Simulation summary

DFT (r2SCAN) gives an N vacancy complexed with H near the interface of coherently strained Al₀.₂₅Ga₀.₇₅N on GaN(0001) (1.6 Å into the Al0.25Ga0.75N from interface 2, the N face, (000-1), of GaN against Al0.25Ga0.75N) (remark: one site in one model; the passivant doesn't stay bonded at the defect; not checked against measurements) a binding energy (positive if bound) relative to interstitial H 5.0 Å into the Al0.25Ga0.75N (Fermi level at the VBM of GaN) of 1.03 eV and a binding energy (positive if bound) relative to interstitial H 5.0 Å into the Al0.25Ga0.75N (Fermi level at mid-gap of GaN) of 1.03 eV.